{"compound": "triclinic Ta3Ti2VC6", "space_group": "P-1", "system": "W dopant on a Ta site (site 2 of 2), 1 in 6", "method": "DFT (PBEsol)", "substitution energy [eV]": 1.36}